Calculated properties

Mn3Nb2Ti (P4/mmm, #123)
functional: MS1
magnetization M: 0.00 Bohr magnetons per atom

PdHf2N (Cmcm, #63), +2% uniaxial strain parallel to [100]
functional: HSE12s
calculated energy gap: 0.00 eV

CoZnCsH6 (P312, #149), under 3 GPa pressure
functional: DFT-HSE06
V/N: 11.5 Å3/atom

AlCaCuSe3 (Cm, #8)
functional: B3LYP
calculated minimum direct band gap: 2.228 eV

TaYN2 (P3m1, #156), ordered, space group P3m1, 38% unlike pairs
functional: MACE-MPA-0 (machine-learned potential)
V/N: 12.2 Å3/atom

ZnRuY2C (P4/mmm, #123), +1% (100) biaxial strain
functional: DFT-r2SCAN
V/N: 19.3 Å3/atom

Pd10Mn (C2/m, #12)
functional: PET-OMat-S (machine-learned potential)
minimum optical phonon frequency ω_min at the Γ point (imaginary modes negative): 86.26 cm-1

RhCu7 (P-6m2)
functional: DFT-r2SCAN
ρ_calc: 8.719 g/cm^3
mean NN distance: 2.362 Å
lattice parameter a: 4.067 Å
cell length c: 7.284 Å
avg. NN distance at the Rh site (11 neighbors): 2.537 Å

C12H4Br4O2 (P2_1/c, #14), under 4 GPa pressure
functional: HSE06+D3(BJ)
minimum optical phonon frequency ω_min at the Γ point (imaginary modes negative): 47.33 cm-1

C10H10Br4 (P2_1/c, #14), under 6 GPa pressure
functional: HISS
calculated minimum direct band gap: 3.989 eV

SnGaMn (I4/mmm, #139), antiferromagnetic order between adjacent (110) planes
functional: optB86b-vdW
remark: doubtful: it includes the strain energy of another functional's geometry
energy relative to the FM-initialized state: 48.06 meV per Mn atom

AgCo7Ta4 (R-3m, #166), -2% uniaxial strain parallel to [1-100]
functional: DFT-HSE06
N(E) within ~0.4 eV of E_F: 0.526 states/eV per atom
spin polarization near the Fermi level: 12.41 %
highest spin moment of any atom: 2.101 μ_B

CdMg3CsP3 (Pmm2, #25), lattice parameters set to CsMg3CdAs3 values
functional: DFT-PBEsol
directional harmonic mean hole mass ⟨1/m_h*⟩⁻¹: 1.182 m_e
Hill shear modulus: 14.03 GPa
Young's modulus (Voigt–Reuss–Hill average): 34.91 GPa
Poisson's ratio (Voigt–Reuss–Hill average): 0.244
polycrystalline longitudinal sound velocity: 3.587 km/s

Zr2HfCr2S8 (C2/m, #12)
functional: DFT-HSE06
magnetization M: 0.49 Bohr magnetons per atom

Cu4Ti2ZrHfSi8 (I4mm, #107), [110]–[001] shear strain: +4.5%
functional: DFT-r2SCAN
mean NN distance: 2.479 Å
shortest Ti–neighbor distance in the first coordination shell: 2.614 Å
maximum distance from Ti to its first-shell neighbors: 2.951 Å

VAg5Zn4 (P4/mmm)
functional: PET-OMat-S (machine-learned potential)
Hill shear modulus: 25.59 GPa
Young's modulus (Voigt–Reuss–Hill average): 69.74 GPa
c11: 116.7 GPa
c12: 54.00 GPa
c13: 81.39 GPa
c33: 95.76 GPa